* thermal ALD of PtSi on Si-terminated PtSi(011) (b < a < c setting) using PtF6 followed by SiH3Cl, doses: 10 Pa for 2 s then 100 Pa for 10 s, with 5 s purges: a mean-field microkinetic model on RPBE//rev-vdW-DF2 (worse than guessing on published processes) (remark: this model missed its lab check; some by-products' volatility is assumed; saturation is unsure, as dense layers rebuild the surface; no growth of PtSi; that may be false, as this functional puts deposition too far uphill; not yet steady) net Pt loading per cycle at T = 300 °C 0.00 atoms/nm², net Si loading per cycle at T = 300 °C 0.00 atoms/nm²
* thermal Pt ALD on a Pt(111) surface with MeCpPtMe3 as precursor and H2O as co-reactant, doses: 10 Pa for 2 s then 100 Pa for 10 s, with 5 s purges: a mean-field microkinetic model on optB88-vdW//rev-vdW-DF2 (worse than guessing on published processes) (remark: this model missed its lab check; the model has no sink for the precursor's carbon, so any that stays limits growth; self-limited growth, with solid C favoured) net Pt loading per cycle at T = 400 °C 0.72 atoms/nm²